1. powellite (MoCaO<sub>4</sub>): DFT (LDA) (remark: doubtful) hole mass (harmonic mean over directions) 1.957 m_e
2. trigonal Tl<sub>2</sub>Te (P-3m1, No. 164), +4.5% biaxial strain in the (0001) plane: MACE-MPA-0 (machine-learned potential) energy relative to the unstrained cell 8.599 meV/atom, mean in-plane stress, positive in tension 0.822 GPa
3. triclinic Mo<sub>2</sub>VZrN<sub>4</sub> (P-1, No. 2): N12 (remark: doubtful: it includes the strain energy of another functional's geometry) energy relative to the P2/m order with 44% unlike pairs -4.082 meV/atom
4. orthorhombic AgNpCsS<sub>3</sub> (Cmcm, No. 63), +3.6% biaxial strain in the (001) plane, other dimensions held: PET-OMat-S (machine-learned potential) energy relative to the unstrained cell 14.13 meV/atom, mean in-plane stress, positive in tension 2.069 GPa